Calculated properties

Hf in hcp Ru at the symmetric tilt grain boundary with boundary plane (10-11) and rotation axis [1-210] (one solute atom per 0.66 nm²) was studied in GGA-PBEsol (remark: the same calculation in r2SCAN missed its lab check), where its E_seg,min (from a bulk Ru substitutional site, negative if bound) equals -0.55 eV.